Calculated properties

Compound; System; Functional; Remark; Adsorption energy before reaction (negative if bound) [eV]; Reaction energy (from the separated reactants to the product) [eV]
Si(110) with H termination away from the reaction site; reaction SiH2Cl2(g) → SiHCl2* + H* (dissociative adsorption) at two top atoms that surface each other across a trough (bare Si and bare Si), 1.25 nm² supercell; RPBE//r2SCAN+rVV10; not checked against measurements; 0.22; -1.66